According to PBEsol + non-self-consistent spin-orbit coupling on rescaled r²SCAN geometries, a free-standing 0.44 nm thick (110) film of Au (Fm-3m) (3 atomic layers, 300 K, current along [001]) (remark: not checked against measurements) has a Sharvin conductance per unit width with EF shifted by -0.2 eV of 4.26 G₀/nm, a Sharvin conductance per unit width with EF shifted by -0.1 eV of 4.47 G₀/nm, a Sharvin conductance per unit width with EF shifted by +0.1 eV of 4.78 G₀/nm and a Sharvin conductance per unit width with EF shifted by +0.2 eV of 4.90 G₀/nm.

According to scalar-relativistic ωB97M-V, the Mg–W pair (neutral atoms, isolated) (lowest electronic state found, relative to the separated-atom limit) (remark: not checked against measurements) has an interaction energy at a separation of 0.6 Å of 702.2 eV, an interaction energy at a separation of 0.7 Å of 408.4 eV and an interaction energy at a separation of 0.8 Å of 254.3 eV.

According to r²SCAN+rVV10, the reaction O-H* + TaCl5 → O-TaCl4* + HCl (first ligand exchange) on amorphous Ta2O5 with an areal OH density of 4.7 groups/nm² (in-plane supercell area 1.27 nm²) (remark: one patch of a glass that a learned potential made; other bonds change too) has a Ta-O internuclear distance across the new bond in the optimized product structure of 1.77 angstrom.

According to harmonic transition-state theory on optB88-vdW//rev-vdW-DF2, the reaction SiI2OC(CH3)(CHC(CH3)(O))* → acac* + SiI2* on Si-terminated MnP-type RhSi(011) (axes b < a < c) (acac: acetylacetonate) (remark: the same calculation in rev-vdW-DF2 missed its lab check on barriers) has a 200 °C forward rate constant, log10(k/s⁻¹) of 1.0, a 300 °C forward rate constant, log10(k/s⁻¹) of 3.3, a 400 °C forward rate constant, log10(k/s⁻¹) of 5.0 and a log10 of the reverse reaction rate per site in s⁻¹ at unit coverages and 300 °C of 7.8.

According to DFT (r2SCAN), a freestanding 1.81 nm (110) film of molybdenum disilicide (MoSi2) (No. 139) (8 layers of atoms, upper face decorated with ordered fluorine adatoms (5.6 nm⁻²), J ∥ [1-1-1], T = 300 K, decomposed by projected weight in spheres around the atoms) has a relative contribution of atomic layer 6 from the top (molybdenum and silicon) to the ballistic conductance of 4.9 %, a relative contribution of atomic layer 7 from the top (molybdenum and silicon) to the ballistic conductance of 6.1 % and a relative contribution of atomic layer 8 from the top (molybdenum and silicon) to the ballistic conductance of 30.9 %.

At the optB88-vdW//rev-vdW-DF2 level, the reaction AlI* → Al* + I* on Cu(111) (remark: the same calculation in rev-vdW-DF2 missed its lab check; an earlier saddle may be higher) shows a barrier height from the adsorbed reactant to the transition state of 0.30 eV and a TS energy vs. gas-phase reactant of -1.88 eV.

At the HSE06 on r²SCAN+rVV10 geometries level, polar orthorhombic (Pca21) HfO2 with Ce on 12.5% of the cation sites ((111) film at +2% biaxial strain, one quasi-random Hf28Ce4O64 cell) (remark: not checked against measurements) shows a computed band gap (counting any defect levels) of 3.75 eV.

At the LAK on r²SCAN geometries level, a Zn atom (bonded to 4 O; 2.86 Å from the defect) at interstitial H (charge +1; as a hydroxyl; nearest metals Ga at 2.7 Å, In at 2.8 Å, In at 2.8 Å, In at 2.8 Å and Zn at 2.9 Å) in amorphous mixed oxide of indium, gallium and zinc in the atomic proportions 3:1:2 (remark: such values missed their lab check; a learned potential made the glass; includes a lasting rearrangement of the glass) shows a ⁶⁷Zn C_Q of 42.0 MHz.

According to DFT (r2SCAN), an O atom (bonded to 2 In and 1 Ga; 3.63 Å from the defect) at an O vacancy (charge 0; the missing O was bonded to 3 In; nearest metals In at 1.9 Å, In at 2.0 Å, In at 3.0 Å, Zn at 3.3 Å and In at 3.6 Å) in InGaZnO4 (amorphous, low density, 4.75 g/cm³) (remark: such values missed their lab check; a learned potential made the glass; the sign means little, as η is near 1) has a ¹⁷O NMR quadrupolar coupling parameter C_Q of 3.73 MHz and an asymmetry parameter of the nuclear quadrupole interaction of 0.95.

At the DFT (r2SCAN) level, theta-phase CuAl2, (112)[1-10] symmetric tilt GB, Cu on Al site (substituting on the most open Al site, one antisite atom per 0.83 nm²) (remark: not checked against measurements) shows a solute binding energy relative to a substitutional site in bulk CuAl2, negative if bound of -0.26 eV.

At the DFT (r2SCAN) level, (111) cleavage through a layer of substitutional Ti on Si sites in silicon (Si) (No. 227) (1.95 Ti atoms/nm² (1 per 4 primitive surface cells), charge-neutral supercell, cleaved between atomic layers 2.36 Å apart, Ti on the relaxed cleavage surface) (remark: may depend on the slab's thickness) shows a work function Φ (of the face with Ti) of 4.90 eV.

At the binary-encounter-Bethe (BEB) theory on Hartree-Fock orbitals with an ωB97M-V threshold level, gaseous GaMe2Et (name: ethyldimethylgallium) (remark: not checked against measurements) shows an electron-impact ionisation rate coefficient for Maxwellian electrons at kT = 2 eV of 3.6e-16 m³/s, an electron-impact ionisation rate coefficient for Maxwellian electrons at kT = 3 eV of 2.9e-15 m³/s, an electron-impact ionisation rate coefficient for Maxwellian electrons at kT = 5 eV of 1.9e-14 m³/s and an electron-impact ionisation rate coefficient for Maxwellian electrons at kT = 10 eV of 1e-13 m³/s.

At the optB88-vdW//rev-vdW-DF2 level, the conversion of surface-bound RuOF4 and AlH3 into surface-bound AlH3F and RuOF3 on Ru(0001) (remark: this method puts whole depositions too far uphill) shows a reaction energy with each species adsorbed separately of -2.27 eV.

According to RPBE//rev-vdW-DF2, H loss from adsorbed H2O to give OH* and H* on the Al/Ni termination of NiAl(110) after preadsorption of 10.7 O atoms nm⁻² (slab cell with a surface area of 0.94 nm²) (remark: not checked against measurements; the surface itself rearranges; an adsorbed state may be short-lived) has a reaction energy with each species adsorbed separately of -0.06 eV.

At the scalar-relativistic r²SCAN level, an isolated pair of neutral V and Pd atoms (lowest electronic state found, positive if the Pd end is positive) shows a dipole moment at a separation of 0.6 Å of -3.22 D, a dipole moment at a separation of 0.7 Å of -2.48 D, a dipole moment at a separation of 0.8 Å of -2.43 D, a dipole moment at a separation of 0.9 Å of -2.67 D, a dipole moment at a separation of 1 Å of -2.82 D and a dipole moment at a separation of 1.1 Å of -2.96 D.

At the DFT (r2SCAN) level, Ga-site Ag (Ag_Ga) in β-gallium(III) oxide (most stable configuration of each charge state) (remark: not checked against measurements) shows a (0/-) defect level above the top of the valence band of 1.74 eV, a pressure coefficient of the (0/-1) transition level relative to the valence band maximum of 19 meV/GPa and a pressure coefficient of the (0/-1) transition level relative to the conduction band, as depth below the CBM of 26 meV/GPa.

At the ωB97M-V//ωB97X-D3(BJ) level, dissociative ionization of gaseous IrHF3 into IrHF2 + F⁺ + 2 e⁻ by electron impact (remark: not checked against measurements) shows a thermochemical threshold Eth(0 K) of 20.25 eV.

At the transition-state theory on HSE06-D3(BJ)//r²SCAN+rVV10 level, tricarbonyl(2,3-dimethylbutadiene)ruthenium adsorbed on a full inhibitor layer of butylphosphonic acid (bound by BuPO3H2 + OH* → PC4H10O3* + H2O; 3.4 per nm²), less one molecule per cell, on a-SiO2 slab with 4.1 surface OH per nm² (1.45 nm² surface unit cell, gas-phase pressure of 10 Pa) (remark: not checked against measurements; one patch of a glass that a learned potential made; the slab has a lower form; with estimated vibrations) shows a common logarithm of the fraction of sites occupied by the intact molecule at equilibrium at 250 °C, disregarding reactions of -7.2.

According to DD-RSH-CAM, interstitial Cr in AlSb (F-43m) (remark: a lower state may be missing; this method missed its lab check) has a most positive thermodynamically stable charge state of 1 e.

According to a mean-field microkinetic model on optB88-vdW//rev-vdW-DF2 (worse than guessing on published processes), Mo-on-Mo(321) thermal ALD (precursor: Mo(N(CH3)2)4, reactant: HCOOH) (doses: 10 Pa for 2 s then 100 Pa for 10 s, with 5 s purges) (remark: this model missed its lab check; every site acts as a step edge in the model; the model has no sink for the precursor's carbon, so any that stays limits growth; saturation is unsure, as dense layers rebuild the surface; self-limited growth, with solid MoO2 favoured) has a net per-cycle Mo growth at 300 °C of 0.23 atoms/nm².

According to vdW-DF2, MgCp2 adsorbed on TiN(111), with a full layer of O in the places of the next N (coverage 1.08 per nm², intact) (remark: not checked against measurements; an idealized termination) has an Ead (negative values indicate attraction to the surface) of -0.47 eV.

At the RPBE//rev-vdW-DF2 level, the surface reaction TaNCl3(a) → TaNCl2(a) + Cl(a) on the N termination of ε-TaN(10-11) shows a barrier height from the adsorbed reactant to the transition state of 0.02 eV.

At the TASK level, an Ga3≡N• dangling bond near the SiO2/GaN(1-100) interface (distance from interface 2 into the GaN: 0.9 Å) (remark: one site in one model; the same calculation in HSE06 failed its lab check on Si and SiC) shows a (0/-1) charge transition level above the VBM of GaN of 0.90 eV.

At the harmonic transition-state theory on RPBE//rev-vdW-DF2 level, H abstraction from adsorbed 1,3-CHD by the Rh(211) surface to form cyclo[CH2CHCHCHCHCH]* and H* (chd: 1,3-cyclohexadiene) shows a 200 °C forward rate constant, log10(k/s⁻¹) of 7.6, a 300 °C forward rate constant, log10(k/s⁻¹) of 8.5, a 400 °C forward rate constant, log10(k/s⁻¹) of 9.1, a log10 of the reverse reaction rate per site in s⁻¹ at unit coverages and 300 °C of 6.9 and a log10 of the reaction probability per incident gas molecule at 300 °C of 0.0.